- tetragonal NaMn2CuAs2 (space group I4_1md, No. 109): r²SCAN ΔE_f -0.46 eV per atom
- tetragonal Sn2ClF7 (space group P-4m2, No. 115): r2SCAN+rVV10 ΔE_f -2.47 eV per atom
- orthorhombic VIrAs (space group Pnma, No. 62): r²SCAN ΔE_f -0.47 eV per atom
- Sr2Sb2O7 (space group Imma): HSE ΔE_f -2.15 eV per atom